crystal  method  log10 of the hole concentration in cm⁻³  acceptor ionization energy [eV]  common logarithm of the compensating charge per cubic centimetre  supersaturation of the dopant [eV]
Al-doped 4H-SiC (10^18.7 cm⁻³) grown at 2200 °C with an anion share of 1  VASP (PBEsol with hybrid band edges)  16.38  0.354  15.28  -1.33
ZnTe, doped with 10^17.5 cm⁻³ P, grown at 500 °C with anion share 0.6  VASP (PBEsol with hybrid band edges)  17.42  0.0447  12.05  0.0484